Calculated properties

When F1 O1 V1 (space group Pna21) is calculated with r2SCAN+U, the density is 4.40 g/cm³. In experiments on F1 O1 V1 (rutile, P42/mnm), the density is 4.46 g/cm³ (directly observed density).

When Au2S (gold sulfide) (space group P4/nmm) (spin-unpolarized) is calculated with r2SCAN+rVV10, the density is 10.49 g/cm³, the cohesive energy is 3.50 eV/atom and the states at Fermi level is 0.006 per eV per atom. Experimentally, Au2S (cubic, Pn-3m) has a density of 11 g/cm³ (298 K).

We ran r2SCANh on Ni2Cr3Te6 (nickel chromium telluride) (space group P-31m) and found that its density is 6.86 g/cm³ and its energy above competing phases is 52 meV/atom.

We ran r2SCAN meta-GGA on Sr3Y2Sb4 (strontium yttrium antimonide) (space group C2/c) (spin-unpolarized) and found that its density is 5.26 g/cm³ and its cohesive energy is 3.95 eV/atom.